Computed values

According to r2SCAN, Au on B's site at the B core of the 30° Shockley partial in BAs in F-43m (Burgers vector 1/6⟨112⟩, line along ⟨110⟩, glide plane (111), core structure: glide set, with its core atoms paired along the line, one defect per 13.5 Å of line) (remark: this method missed its lab check in Si) has a dislocation binding energy for a Fermi level 0.11 eV above the valence band maximum, positive if attractive of 1.99 eV and a dislocation binding energy for a Fermi level 0.7 eV above the valence band maximum, positive if attractive of 1.82 eV.

According to LDA, perovskite (BaTiO3)_8 containing 1 Ti-site Zn and 2 Ba-site La (lowest arrangement found, stress-free, space group Cm, pseudocubic axes a ≤ b ≤ c) (remark: not checked against measurements) has a unit-cell dimension a of 3.916 Å, a unit-cell dimension b of 3.941 Å, a cell parameter along the c axis of 3.941 Å, a Vf.u. of 60.83 Å³, a mean interoctahedral B–X–B bond angle of 173.8 deg and a max. cell-angle deviation from 90° of 0.3 deg.

At the CCSD(T)//ωB97X-D3(BJ) level, gaseous NbI5 (name: niobium pentaiodide) (remark: not checked against measurements) shows an adiabatic ionization potential with rearrangement of the cation of 8.08 eV.

At the harmonic transition-state theory on RPBE//rev-vdW-DF2 level, the elementary step *CH3CH(CH2)NC(CH3)NCH(CH3)CH3 → *CH3CH(CH2)NC(CH2)NCH(CH3)CH3 + *H on the Ni/Si-terminated (010) facet of NiSi in the cell setting with b < a < c (remark: may include a sideways shift of the top layer, which this method favours) shows a log10 k_fwd (s⁻¹) at 200 °C of 5.1, a log10 k_fwd (s⁻¹) at 300 °C of 6.4 and a log10 k_fwd (s⁻¹) at 400 °C of 7.4.

According to rev-vdW-DF2, the reaction Mo(N(CH3)2)4* → Mo(CH3NCH2)(N(CH3)2)3* + H* on Mo(110) precovered with 14.3 Zn per nm² (1.75 nm² cell) (remark: the barrier may be too high, as the path starts above the reactants' lowest state) has a C-H bond length in the transition state (breaking bond) of 2.13 Å, a ν‡ (magnitude of the imaginary frequency, fixed slab) of 408 cm^-1, a Bader charge on the adsorbate in the transition state (net) of -0.31 e and a change in forward activation energy on including zero-point energy of -0.14 eV.

According to r2SCAN+rVV10, a Cl atom (bonded to Cl, and to Ga of the surface) of intact adsorbed Cl2 on bare In0.5Ga0.5As(110) (coverage 0.69 per nm²) (remark: the alloy is an ordered stand-in; at best metastable, as a reacted form is lower) has a d(Cl–Cl) of 2.32 Å, a Cl(adsorbate)-Ga(surface) bond distance of 2.36 Å and a height h above the top non-H atom of the adsorbate-free slab of 1.2 Å.

According to RPBE//r2SCAN+rVV10, the reaction HBr(g) → HBr(surface, split or whole) on Cu2O(111) slab with 7.3 HBr per nm² adsorbed on its originally bare surface (1.24 nm² cell) (remark: not checked against measurements; a rebuilt layer, which a real surface needn't reach) has an average reaction energy from zero to this coverage of -1.08 eV and an incremental reaction energy, averaged from 4.8 per nm² up to this coverage of -0.51 eV.

According to PBEsol ΔSCF on r2SCAN+rVV10 geometries, a surface Ta atom (bonded to 10 Ta, and to 2 Cl of the adsorbate; level with the adsorbate-free surface's top heavy atom) beside reacted WCl5 (split into ClW (on Ta) and 4 × Cl (on Ta)) on clean (110) surface of tantalum (coverage 0.81 per nm²) (remark: its lab check passed, but had no case like this; other products may be lower) has a binding energy of the Ta 4f7/2 photoemission line (zero at the Fermi level, calibrated using one measured line) of 22.17 eV and a Ta 4f7/2 core-level shift with respect to the substrate line of 0.61 eV.

At the HSE06 level, Cd on Al's site in Ga7AlAs8 in F-43m (an ordered alloy) (remark: spin-orbit coupling matters here, and is left out; may be too deep; not checked against measurements) shows a charge-state transition level (-/0) referenced to the VBM of 0.12 eV and a charge-state transition level (-/0) under the CBM of 1.36 eV.

According to r2SCAN, layered hexagonal (held flat) Al0.75Sc0.25N with Si on 8.33% of the cation sites and C on 8.33% of the anion sites (stress-free, one quasi-random Al32Sc12Si4C4N44 cell) (remark: not checked against measurements) has an energy above the wurtzite phase of 177.8 meV per formula unit.

According to HSE06, copper replacing lanthanum (Cu_La) in A-lanthanum oxide has a distance between Cu and its nearest neighbor O in the +1 charge state of 1.93 Å, a Cu dopant offset from the lattice site at q = +1 of 0.93 Å, a distance between Cu and its nearest neighbor O in the 0 charge state of 1.83 Å, a Cu dopant offset from the lattice site at q = 0 of 1.07 Å, a distance between Cu and its nearest neighbor O in the -1 charge state of 1.92 Å and a Cu dopant offset from the lattice site at q = -1 of 1.03 Å.

According to RPBE//rev-vdW-DF2, the surface step Al(N(CH3)2)2(a) → Al(N(CH3)2)(a) + N(CH3)2(a) over the Al-terminated (10-11) surface of Ni2Al3 (remark: this method puts whole depositions too far uphill) has a reaction energy with each species adsorbed separately of -0.24 eV.

According to HISS, V_Si near the SiO2/Si0.5Ge0.5(001) interface (Si0.5Ge0.5 pseudomorphic to Si) (4.9 Å into the Si0.5Ge0.5 from interface 1, at a site bonded to 2 Ge + 2 Si) (remark: one site in one model; shallow levels aren't counted; a nearby site is lower; a lower state of another sort isn't counted; a broken-symmetry spin state) has a lowest-energy charge state with the Fermi level at the Si0.5Ge0.5 valence band edge of 0.00 e and a most stable defect charge when the Fermi energy is at the bottom of the Si0.5Ge0.5 conduction band of -2 e.

According to HSE06 on r2SCAN geometries, an O atom (bonded to 1 In, 2 Ga and 1 Zn; 3.72 Å from the defect) at interstitial H (charge +1; as a hydroxyl; nearest metals Zn at 2.4 Å, Zn at 2.5 Å, Zn at 2.5 Å, In at 2.6 Å and In at 2.7 Å) in non-crystalline In–Ga–Zn oxide with [In]:[Ga]:[Zn] = 5:1:3 (remark: such values missed their lab check; a learned potential made the glass; the structure isn't a minimum in HSE06; includes a lasting rearrangement of the glass; the sign means little, as η is near 1) has a ¹⁷O quadrupole coupling C_Q (eQV_zz/h) of 1.25 MHz.

According to r2SCAN+rVV10, a ferroelectric o-phase (Pca21) Hf0.5Zr0.5O2 (001) layer between two grounded Ti-terminated TiN (111) contacts (8 cation planes thick, ordered alloy, rock-salt TiN strained to fit the film, abrupt single-domain model, polarization counted from cubic fluorite, with W in place of all the outermost cations and 1 O added for each outermost cation at its top interface, polarized away from the top interface, at the interface that the polarization points toward) (remark: not checked against measurements; the film became distorted at an interface; the film reconstructed here) has an areal density of contacts between oxygen in the film and titanium in the electrode of 22.7 per nm², a closest O(film)···Ti(electrode) contact of 2.08 Å, a mean contact distance between the film's oxygen and the electrode's titanium atoms of 2.18 Å, an areal density of contacts between hafnium in the film and titanium in the electrode of 12.6 per nm², a closest Hf(film)···Ti(electrode) contact of 2.87 Å and a mean contact distance between the film's hafnium and the electrode's titanium atoms of 3.28 Å.

At the HSE06 (partly with r2SCAN force constants) + T-matrix level, iridium replacing silicon (Ir_Si) in zinc-blende Ge0.5Si0.5 (ordered model, charge +1) (remark: not checked against measurements; from a small supercell, whose images affect the defect strongly; the real, disordered material conducts heat much less well) shows a f_res,min from the phonon scattering phase shifts, sharp or broad resonance of 2.0 THz.

According to r2SCAN+rVV10//rev-vdW-DF2, the reaction Cu(P(CH3)3)(acac)* + H* → Cu(P(CH3)3)* + Hacac* on Al/Cu-terminated θ-CuAl2(101) (Hacac: acetylacetone (enol), acac: acetylacetonate) (remark: the same calculation in rev-vdW-DF2 missed its lab check; only an estimate, as no saddle converged) has a reaction barrier referenced to the separately adsorbed reactants of 0.84 eV.

At the RPBE//rev-vdW-DF2 level, the reaction Co(iPr-dad)2* → Co(iPr-dad)* + iPr-dad* on Co/Si-terminated CoSi(100) precovered with 0.6 iPr-dad per nm² (1.56 nm² cell, iPr-dad: 1,4-diisopropyl-1,4-diazabutadiene) (remark: close to its periodic image, so may depend on the cell's size; a lower path may have been missed; any barrier to entering the layer is left out; only an estimate, as no saddle converged) shows an apparent activation barrier, referenced to the gas-phase reactant of 4.03 eV.

At the ωB97M-V/C-PCM//B3LYP-D4 level, breaking of the silicon-oxygen (Si-O) bond of Si(CH2NH2)(OH)2-OSiH3, a cluster model of a low-k film or a silane monolayer, by H3PO4 in water (3 further explicit waters, etchant at 1 mol/L, associative path) (remark: this method missed its lab check) shows a maximum Gibbs energy rise from the reactants or any minimum to a later transition state at 25 °C of 51.6 kJ/mol and a base-10 logarithm of the per-bond Eyring rate in s⁻¹ at 25 °C and an etchant concentration of 1 mol L⁻¹ of 3.8.

At the r2SCAN level, 4H-SiC (space group P6₃mc) with 1.56% of the C atoms replaced by Te (7.6×10²⁰ cm⁻³) (periodic array of neutral dopants, site beside 4 Si (hexagonal), at the undoped r2SCAN lattice, site symmetry m, no spin-orbit coupling) (remark: not checked against measurements; another form is close in energy, and other methods may prefer it) shows an energy of the lowest VBM-derived level in the doped crystal relative to the undoped VBM of -0.238 eV, a spectral weight (SW) of the lowest of the levels split from the top of the valence band of 23 %, a doping-induced shift of the second-lowest sublevel of the split valence band edge of 0.055 eV, a Bloch spectral weight of the second level of the split VBM in order of increasing energy of 44 %, a doping-induced shift of the third-lowest level into which the valence band edge splits of 0.269 eV and a spectral weight of the third-lowest component of the split valence band edge of 24 %.

At the r2SCAN level, nitrogen replacing sulfur adjacent to a vacant sulfur site (N_S–Va_S) in 2H-molybdenum disulfide (2H polytype, at the measured lattice, charge 0, Cs but nearly C3v symmetry, local vibrational mode: the 2nd highest of 3) shows a mode frequency (harmonic) of 686 cm^-1 and a harmonic LVM frequency (defect nitrogen as ¹⁵N instead of ¹⁴N) of 665 cm^-1.

According to DD-PBE0 on HSE06 geometries, cadmium replacing gallium adjacent to oxygen replacing phosphorus (Cd_Ga–O_P) in 3C-gallium phosphide (charge -1, spin 1/2, about C3v symmetry, nucleus: Ga with 4 P at 2.36 to 2.37 Å, 7.9 Å from the atom with the most spin, mean of 6 alike) (remark: this charge is never the stable one; probably depends on the cell's size; rough, as it's sensitive to the k-mesh; the isotropic part lacks core polarization) has an A_iso(⁶⁹Ga) of 44.9 MHz and a dipolar hyperfine coupling T(⁶⁹Ga) (A∥ = A_iso + 2T) of 0.90 MHz.

According to transition-state theory on HSE06-D3(BJ)//r2SCAN+rVV10, the reaction O-H* + Co(iPr-amd)2 → O-Co(iPr-amd)* + HiPr-amd (first ligand exchange; iPr-amd = N,N'-diisopropylacetamidinato) on hydroxylated α-Al2O3(0001), with 15.3 bridging OH per nm² (1.37 nm² cell) (remark: r2SCAN+rVV10 missed its lab check on barriers; crowded by its periodic images; the products lie above the transition state) has a log₁₀ of the first-order rate constant for reaction from the adsorbed state, in s⁻¹, at 100 °C of 6.8, a log₁₀ of the first-order rate constant for reaction from the adsorbed state, in s⁻¹, at 200 °C of 8.1, a log₁₀ of the first-order rate constant for reaction from the adsorbed state, in s⁻¹, at 300 °C of 8.9 and a log₁₀ of the first-order rate constant for reaction from the adsorbed state, in s⁻¹, at 400 °C of 9.5.

At the B2GP-PLYP-D3(BJ)//ωB97X-D3(BJ) level, gaseous Ni(CO)3(PMe3) (name: tricarbonyl(trimethylphosphine)nickel) (remark: not checked against measurements; the double hybrid and the other functionals disagree; spin-contaminated; the ion is at best metastable; a dipole-bound anion wouldn't show in this basis) shows an EA_ad (anion is a loosely bound fragment complex) of -0.83 eV.